| compound | space group | case | functional | remark | surface energy [J/m2] |
|---|---|---|---|---|---|
| beryllium tungstate | No. 181 | (10-12) face | r2SCAN meta-GGA | - | 0.5 |
| CuZn2Al | No. 25 | (110) face | r2SCAN meta-GGA | - | 0.9 |
| AgCu2VTe4 | No. 111 | (111) face | r2SCAN meta-GGA | may be polar | 0.5 |
| NaCu2AsS4 | No. 121 | (103) face | r2SCAN+rVV10 | - | 0.5 |